DFT results

With r2SCAN+rVV10, we obtain for B1 LiF(100)/orthorhombic Bi2TeO6(110), fit 2 an ideal work of separation (W_sep) of 0.451 J/m², a shortest interatomic distance across the interface of 1.99 angstrom and an interfacial dipole energy of -0.553 eV. With r2SCAN+rVV10, we obtain for hexagonal GaN(10-10)/rhombohedral Ga2O3(10-11), fit 2 an ideal work of separation (W_sep) of 2.06 J/m², a shortest interatomic distance across the interface of 1.85 angstrom and an interfacial dipole energy of -0.648 eV.